First-principles data

With r2SCAN+rVV10 with HSE06 band edges, we obtain for Ca on Sr's site in SrCa3Te4 [Cmmm] (in the growth that favours it most) an energy of formation for net charge 0 with the electron chemical potential at the VBM of -0.06 eV.

Calculations on the (110) surface of VWO4 [Cmmm] (ending in O over W) with DFT (r2SCAN) yield a vacuum work function of 5.6 eV.

Calculations on interstitial H in TeO2 [Fdd2] with r2SCAN with HSE06 band edges yield a ZPL energy for hole capture by the -1 charge state of 2.68 eV, a reorganization energy for hole capture by the q = -1 defect of 1.02 eV, an average phonon energy for hole capture in charge state -1 of 44 meV, a classical barrier for nonradiative hole capture in charge state -1 of 0.68 eV, a free-to-bound emission peak (radiative hole capture, initial q = -1) of 1.66 eV and a free-to-bound emission linewidth at room temperature (hole capture in charge state -1) of 0.60 eV.

Calculations on In on the Cd site (InCd) in rhombohedral ordered Mg₀.₂Cd₀.₈S [R3m, #160] (Wyckoff position 3a (0, 0, 0.8)) with hybrid DFT (HSE06) yield a charge-state transition level (+1/0) referenced to the VBM of 2.35 eV and a charge-state transition level (+1/0) under the CBM of 0.04 eV.